Calculated properties

Task: estimate the hybrid DFT (HSE06) result for α-SrSiO3 (C2/c, monoclinic).
Answer: calculated least direct gap 6.53 eV

Task: estimate the DFT (r2SCAN) result for a MgFe2Mo2O8Cl2(111) slab (C2/m, monoclinic).
Answer: surface energy 0.34 J/m²